DFT results

Crystal  Symmetry  Case  Functional  Remark  Magnetic moment per atom [μB/atom]
Ca<sub>2</sub>MnO<sub>3</sub>  Immm  +3.6% [010] uniaxial strain  DFT (r2SCAN)  -  0.00
BaCrPO<sub>6</sub>  P312  -  PBEsol+SOC  -  0.11
NaMnPO<sub>5</sub>  P-1  strained +4.5% in shear between [001] and [010]  PBEsol+U  -  0.00
Fe5Ir  Amm2  -  DFT (r2SCAN)  doubtful  2.23